DFT results

Formula  Symmetry  Case  Method  Remark  Substitutional energy [eV]
M-type GdTaO4  C2/c  Cd substituting for Gd, 1 in 4  r2SCAN meta-GGA  doubtful: the cell isn't fully relaxed  9.00